Computed values

- the reaction CH3CHCH2* → CH2CHCH2* + H* on Si-terminated PtSi(011) (axes b < a < c) precovered with 15.8 Si per nm², 1.58 nm² cell: r2SCAN+rVV10//rev-vdW-DF2 (remark: the same calculation in rev-vdW-DF2 missed its lab check on clean surfaces' barriers; the surface itself rearranges; the layer rearranges into a lower form than its reference; an adsorbed state may be short-lived; the barrier may be too high, as the path starts above the reactants' lowest state; the search may have missed a lower arrangement of the layer) reverse activation barrier from the separately adsorbed products 1.91 eV
- gaseous WF5(OH), name: pentafluoro(hydroxo)tungsten: binary-encounter-Bethe (BEB) theory on G0W0 levels//ωB97X-D3(BJ) (remark: not checked against measurements) total cross section for ionization by electron impact at 200 eV 10.7 Å², total cross section for ionization by electron impact at 500 eV 7.12 Å², total cross section for ionization by electron impact at 1000 eV 4.54 Å²